Calculated properties

| formula | case | functional | remark | result |
|---|---|---|---|---|
| clean Ru(0001) surface | reaction [C4H10O3P]* + MoCl5 → Cl* + [C4H10O3P]MoCl4* at a full inhibitor layer of butylphosphonic acid (bound by BuPO3H2 → PC4H10O3* + ½ H2; 5.7 per nm²), less one molecule per cell,, 1.57 nm² periodic slab, gas held at 10 Pa | transition-state theory on optB88-vdW//r²SCAN+rVV10 | not checked against measurements; each molecule is taken to wait as the bound ion; from a constrained structure, not a true saddle; includes a rearrangement of the surface; other bonds change too; the reference layer relaxed to a lower form; the top may be a constrained point on the way into the layer; with estimated vibrations | log10(k_rev/s⁻¹) at 400 °C -3.8 |
| gas-phase dissociative ionization e⁻ + GeH2(OMe)2 → GeH(OMe)2⁺ + H + 2 e⁻ | - | B2GP-PLYP-D3(BJ)//ωB97X-D3(BJ) | not checked against measurements | thermochemical threshold at 0 K 10.39 eV |
| a-In–Ga–Zn–O with cation ratio In:Ga:Zn = 3:1:1 | Zn atom (bonded to 4 O; 2.83 Å from the defect) at an O vacancy holding two H (charge +2; as one H on metal and a hydroxyl; the missing O was bonded to 1 In and 3 Zn; nearest metals In at 2.0 Å, Zn at 2.1 Å, Zn at 2.3 Å, Zn at 2.8 Å and Zn at 3.1 Å) | HSE06 on r²SCAN geometries | such values missed their lab check; a learned potential made the glass | ⁶⁷Zn NQCC (C_Q) 22.7 MHz |
| amorphous Ta2O5 film surface with an areal OH density of 4.7/nm² | reaction O-H* + HfCpCl3 → O-HfCl3* + CpH (HfCpCl3 = trichloro(cyclopentadienyl)hafnium), A = 1.27 nm² per cell | optB88-vdW//r²SCAN+rVV10 | not checked against measurements; one patch of a glass that a learned potential made; other bonds change too; the slab has a lower form | reaction energy before product desorption, relative to the separated reactants -1.35 eV; reaction energy from the separated reactants to the separated products -0.77 eV; desorption energy E_des of the gas-phase product 0.58 eV |